Relaxed structures from a DFT study of interstitial Mg in HfZrO4 (P-1)

They can include metastable forms and reference structures, such as a clean host or a free molecule. Learned potentials proposed many of the starting structures, and made any amorphous part.

A periodic cell (Hf12MgO48Zr12, charge +2), relaxed in r2SCAN with forces of up to 0.23 eV/Å left:
73
Lattice="-6.0065 5.1987 -5.2178 -6.0416 -5.2094 -5.2139 -3.3502 0.0228 10.493" pbc="T T T"
O -8.495 -0.847 -6.988
Zr -10.267 0.2 -6.682
Hf -7.378 -2.397 -6.267
Hf -7.384 2.817 -6.244
O -9.106 1.764 -6.014
O -10.918 -1.292 -5.293
O -6.268 -3.903 -5.067
O -11.406 1.266 -5.064
O -6.313 1.285 -5.138
O -8.07 -1.768 -4.394
O -8.108 3.448 -4.362
Hf -4.724 -2.88 -4.065
Hf -9.841 -2.815 -4.103
Hf -9.838 2.378 -4.095
Hf -4.761 2.427 -4.108
Zr -12.054 -0.236 -3.663
Zr -6.945 -0.214 -3.667
O -8.675 0.846 -3.414
O -10.471 -1.38 -2.69
O -5.315 -1.362 -2.701
O -5.331 3.848 -2.678
O -10.969 1.34 -2.465
O -5.808 1.353 -2.491
O -5.85 -3.853 -2.449
O -7.634 -0.878 -1.757
O -7.633 4.332 -1.751
O -12.765 -0.906 -1.718
O -2.464 -0.827 -1.731
Zr -9.386 0.187 -1.489
Zr -4.245 0.209 -1.482
Zr -14.443 0.231 -1.403
Hf -6.458 2.811 -1.057
Hf -6.47 -2.391 -1.042
O -8.207 -3.455 -0.757
O -8.19 1.743 -0.803
O -3.05 1.767 -0.822
O -10.078 -1.318 -0.084
O -4.906 -1.273 -0.069
O -10.514 1.254 0.117
O -5.363 1.271 0.148
O -7.204 3.456 0.831
O -12.406 -1.788 0.858
O -7.224 -1.734 0.87
Hf -8.924 -2.816 1.117
Hf -8.934 2.414 1.056
Zr -11.245 -0.246 1.504
Zr -6.021 -0.215 1.576
Zr -0.92 -0.21 1.56
O -12.944 0.828 1.844
O -7.795 0.886 1.796
O -2.646 0.877 1.82
O -7.79 -4.344 1.859
O -9.616 -1.344 2.507
O -4.474 -1.366 2.555
O -9.476 3.825 2.615
O -10.194 1.43 2.676
O -10.048 -3.832 2.826
O -4.953 1.344 2.768
Zr -8.743 0.282 3.508
O -6.787 -0.839 3.554
Zr -3.347 0.224 3.745
Hf -5.55 -2.426 4.167
Hf -5.588 2.774 4.175
O -7.277 -3.448 4.513
O -7.328 1.611 4.502
O -3.998 -1.28 5.182
O -9.018 -1.171 5.176
O -9.129 3.95 5.213
Mg -7.157 -0.194 5.421
O -4.494 1.244 5.405
O -6.278 -1.731 6.142
Zr -4.918 -0.201 6.948
O -6.864 0.832 7.03

A periodic cell (Hf12MgO48Zr12, atomic moments summing to 1.5 μB), relaxed in r2SCAN with forces of up to 0.27 eV/Å left:
73
Lattice="-6.0065 5.1987 -5.2178 -6.0416 -5.2094 -5.2139 -3.3502 0.0228 10.493" pbc="T T T"
Mg -10.461 0.187 -7.306
O -8.609 -0.819 -6.951
Hf -7.37 -2.401 -6.34
Hf -7.399 2.831 -6.303
O -9.125 1.707 -5.995
O -10.925 -1.29 -5.368
O -6.317 -3.918 -5.186
O -6.251 1.324 -5.098
O -11.539 1.427 -5.064
Zr -9.204 -0.113 -4.991
O -8.175 3.512 -4.451
O -8.117 -1.827 -4.359
Hf -9.945 2.524 -4.098
Zr -12.051 -0.123 -3.722
Zr -6.771 -0.171 -3.593
O -8.568 1.039 -3.36
O -10.319 -1.208 -2.869
O -5.433 3.846 -2.803
O -5.25 -1.376 -2.687
O -5.956 -3.805 -2.609
O -5.793 1.389 -2.454
O -10.943 1.43 -2.438
O -2.52 -0.855 -1.811
O -12.726 -0.806 -1.775
O -7.619 -0.814 -1.765
O -7.678 4.366 -1.794
Zr -4.24 0.235 -1.495
Zr -14.519 0.255 -1.51
Zr -9.364 0.279 -1.46
Hf -6.474 -2.413 -1.103
Hf -6.48 2.888 -1.088
O -8.255 -3.399 -0.818
O -8.175 1.787 -0.772
O -3.064 1.751 -0.797
O -10.077 -1.219 -0.108
O -4.941 -1.221 -0.084
O -5.418 1.291 0.132
O -10.501 1.338 0.156
O -7.292 -1.672 0.816
O -7.212 3.526 0.806
O -12.362 -1.717 0.886
Hf -8.983 -2.767 1.099
Hf -3.874 2.3 1.123
Hf -8.938 2.465 1.108
Zr -6.134 -0.178 1.531
Zr -0.956 -0.191 1.468
Zr -11.192 -0.132 1.554
O -12.904 0.926 1.647
O -7.829 -4.277 1.797
O -2.723 0.823 1.786
O -7.821 0.94 1.84
O -9.632 -1.314 2.541
O -4.537 -1.26 2.539
O -9.578 3.895 2.517
O -10.126 -3.807 2.741
O -10.124 1.4 2.78
O -4.982 1.463 2.758
O -6.808 -0.801 3.464
Zr -3.382 0.264 3.739
Zr -8.533 0.278 3.76
Hf -5.63 -2.326 4.167
Hf -5.618 2.868 4.194
O -7.364 -3.371 4.368
O -7.316 1.811 4.443
O -4.034 -1.225 5.131
O -9.162 3.969 5.112
O -9.164 -1.24 5.154
O -4.517 1.327 5.358
O -6.364 -1.686 6.044
Hf -8.1 -2.771 6.305
Hf -8.055 2.447 6.35
Zr -5.173 -0.18 6.758
O -6.908 0.903 7.046
